Computed values

When PbZnSSe (space group #160) is calculated with vdW-DF2 (remark: doubtful: it includes the strain energy of another functional's geometry), the ΔE_f is -0.59 eV per atom.
When Sr2IrPtSi2 (space group P-4m2) is calculated with DFT (PBEsol), the ΔE_f is -0.76 eV per atom.
When Cr2Ir (space group #227) is calculated with BEEF-vdW, the ΔE_f is -0.09 eV per atom.
When TiSnPt2S8 (space group #10) is calculated with DFT-LDA (remark: doubtful: it relaxed to a cell whose proportions differ from the given one's by over 8%), the ΔE_f is -0.82 eV per atom.
We ran r2SCAN+D3(BJ)-ATM on Ag2IrI6 (space group #148) and found that its ΔE_f is -0.44 eV per atom.
When GaAl6NAs6 (space group #8) is calculated with DFT (PBEsol), the ΔE_f is -0.45 eV per atom.
When Fe9Al2Pt (space group #164) is calculated with DFT (r2SCAN), the ΔE_f is -0.14 eV per atom.
We ran DFT (PBEsol) on BaSrAl4O8 (space group #1) and found that its ΔE_f is -3.11 eV per atom.
When α-tantalum hemicarbide (space group #164) is calculated with RPA@r2SCAN, the ΔE_f is -0.70 eV per atom. Measurements on it find a formation enthalpy of -197.5 kJ/mol (298 K).
When BaSrCa2Sb2O (space group #107) is calculated with SCAN (remark: doubtful: it includes the strain energy of another functional's geometry), the ΔE_f is -1.85 eV per atom.
We ran OFR2 on MgMnCu2N (space group P4/mmm) (remark: not the ground state; doubtful: it includes the strain energy of another functional's geometry) and found that its ΔE_f is -0.01 eV per atom.
When Pb2TiSiO6 (space group #123) is calculated with DFT (r2SCAN), the ΔE_f is -2.30 eV per atom.